Calculated properties

Formula	Symmetry	System	Theory	Remark	Result	lab value
PtPdRb2O4	Amm2, No. 38	biaxial ε∥ = +1.2%, (100) plane	SevenNet-0 (machine-learned potential)	-	volume 23.0 Å³ per atom	-
MoZnO4	Cmcm, No. 63	-	WC	doubtful: it includes the strain energy of another functional's geometry	formation enthalpy -1.96 eV/atom	MoZnO4 (P-1): formation enthalpy -1139.7 kJ/mol
Ga2Pt2ScAl	P-3m1, No. 164	in the MgScPt2Ga2 lattice	SCAN	-	density of electronic states g(E) within roughly 0.2 eV on either side of the Fermi level 0.385 states/eV per atom	-
CrCaF6	R-3, No. 148	-	BEEF-vdW	-	formation enthalpy -3.16 eV/atom	-
CoTeCl	C2/m, No. 12	-	MS-B86bl	-	average electron effective mass 0.77 m_e	-
LiSeAsO	Cm, No. 8	-	HSE03	-	calculated electronic band gap 1.21 eV	-
AgTi	Pm-3m, No. 221	-	MACE-MPA-0 (machine-learned potential)	-	VRH shear modulus G 27.07 GPa; Hill Young's modulus EH 74.58 GPa; elastic modulus C11 108.8 GPa; elastic modulus C12 98.24 GPa; elastic modulus C44 66.97 GPa; polycrystalline Poisson's ratio ν (Hill average) 0.378	-
Sn3Si2GeN8	Cm	at 10 GPa	PBEsol	-	calculated electronic band gap 1.36 eV	-
LaGaAsBi	C2221	at 0.5 GPa	r²SCAN	-	density of electronic states g(E) within roughly 0.2 eV on either side of the Fermi level 0.076 states/eV per atom	-
GaAlNiY	Cmc21, No. 36	-	AM05	-	density of electronic states g(E) within roughly 0.2 eV on either side of the Fermi level 0.421 states/eV per atom	-
elpasolite CrKCs2F6	-	-	r²SCAN	-	polycrystalline Poisson's ratio ν (Hill average) 0.285; polycrystalline P-wave velocity 3.983 km/s; shear sound speed (polycrystalline) 2.184 km/s; elastic-constant Debye temperature TD 275.7 K	-
B2Al5As4Bi3	R3m, No. 160	4 GPa	SCAN+rVV10	-	volume 22.3 Å³ per atom	-
Pd4FeMn3	P4/mmm, No. 123	-	HSE06	not the ground state	magnetic moment 2.18 μB per atom	-
Ti4PtNiAl6	Imm2	+1% biaxial strain in the (001) plane	HSE06	-	calculated electronic band gap 0.00 eV	-
InBi4Se7	P-3m1	-	LDA	doubtful: it includes the strain energy of another functional's geometry	formation enthalpy -0.36 eV/atom	-
CdAuSb	P63mc	-	OFR2	-	volume 23.2 Å³ per atom	-